First-principles data

According to PBE, Y3ScO6 (space group P3m1) has an electron effective mass m* of 1.22 m_0.
At the PBE level, TiNbRu2 (space group P4/mmm) shows a cell volume per atom of 15.4 Å3/atom.
According to RPBE, Sc2InN3 (space group Immm) (-2.4% biaxial strain parallel to (001)) has a calculated Eg^dir of 1.487 eV.
At the PBE+U level, Eu4TlAl (space group F-43m) shows an a of 15.18 Å.
According to r2SCAN, LaYTa2O8 (space group C2) (remark: doubtful: it includes the strain energy of another functional's geometry) has a formation energy per atom of -3.56 eV per atom.
In experiments on Ti (Im-3m), the density is 4.35 g/cm³ (β (bcc)) and a = 3.32 Å (bcc). At the PBEsol level, beta-titanium shows a density of 4.811 g/cm3, an average distance from each atom to its closest neighbor of 2.779 Å, an a of 3.209 Å and a shortest Ti nearest-neighbor distance of 2.779 Å.
According to PBE, PtAgAu2 (space group P2/m) has a density of states within about 0.4 eV of the Fermi energy of 0.379 states/eV per atom.
At the MACE-MPA-0 (machine-learned potential) level, La2PdAuSi4 (space group Amm2) shows a lowest optical-branch frequency at the BZ center (negative for an imaginary mode) of 27.81 cm⁻¹.
At the PBEsol level, ScAl5N6 (space group C2/m) (+1% uniaxial strain along [010]) shows a harmonic average of the effective mass of holes over crystal directions of 0.576 m_0, a strain-induced change in total energy of 1.245 meV atom⁻¹ and a uniaxial stress σ (positive in tension) of 4.628 GPa.
At the PBE level, NbMoN2 (space group P-3m1) shows a density of states within about 0.2 eV of the Fermi energy of 0.412 states/eV per atom and a mean Fermi speed of 5.888 10⁵ m/s.
At the rev-vdW-DF2 level, WMo3Te8 (space group P-6m2) (-1.2% biaxial strain parallel to (0001)) shows an a of 3.492 Å, a c of 28.32 Å, a density of 8.286 g/cm3, an average distance from each atom to its closest neighbor of 2.725 Å, a minimum first-shell coordination distance d_min of W of 2.730 Å and a first-shell W bond distance (max.) of 2.730 Å.
According to r2SCAN, Ba2ScNbO6 (space group P4/mmm) (uniaxial strain ε = +2% along [110]) has a cell volume per atom of 14.2 Å3/atom.
According to PBEsol, Ag6Cu6Sn3Sb (space group Pmm2) has a formation energy per atom of 0.04 eV per atom.
According to PBEsol, TaCrMo2N4 (space group P-6m2) (uniaxial strain ε = -2.25% along [11-20]) has a density of states within about 0.2 eV of the Fermi energy of 0.450 states/eV per atom, a strain-induced change in total energy of 8.267 meV atom⁻¹ and a uniaxial stress σ (positive in tension) of -12.66 GPa.
Experimentally, AlN (2H, P63mc) has a band gap of 6.2 eV (direct). At the HSE06@PBE level, aluminum nitride (space group P-6m2) shows a calculated band gap Eg of 1.27 eV.
At the SevenNet-0 (machine-learned potential) level, cubic perovskite BaMoO3 shows a polycrystalline longitudinal sound velocity of 5.101 km s⁻¹, a vt (polycrystal) of 1.950 km s⁻¹ and a Debye temperature derived from elastic moduli of 271.1 K.
At the PBE level, Cs2PbSnI6 (space group P4/mmm) shows an a of 6.358 Å, a c of 12.71 Å, a density of 4.373 g/cm3 and an average distance from each atom to its closest neighbor of 3.424 Å.
At the PET-MAD-S 1.6 (machine-learned potential) level, Cu2PbGeS4 (space group I-4) (+1.2% biaxial strain in the (001) plane) shows a lowest optical-branch frequency at the BZ center (negative for an imaginary mode) of 34.47 cm⁻¹.
According to PBEsol, MgZn3O4 (space group P3m1) has a cell volume per atom of 11.8 Å3/atom.
According to PBEsol, CaZn2S2Se (space group P3m1) (remark: without LO-TO splitting) has a highest optical phonon frequency at Γ of 351 cm⁻¹.
According to PBEsol, ScInN2 (space group P4/mmm) (uniaxial strain ε = +0.5% along [110]) has a lowest optical-branch frequency at the BZ center (negative for an imaginary mode) of 147.2 cm⁻¹.
According to PBE, GaAlN2 (space group P4/mmm) (uniaxial strain ε = -3% along [001]) (remark: without LO-TO splitting) has a highest optical phonon frequency at Γ of 688 cm⁻¹.
According to PBEsol, Zn3Al2S6 (space group R3) has an electron effective mass m* of 0.22 m_0.
According to PBE, Ga2Al2AsSb3 (space group P-4m2) (remark: doubtful: it includes the strain energy of another functional's geometry) has a formation energy per atom of -0.19 eV per atom.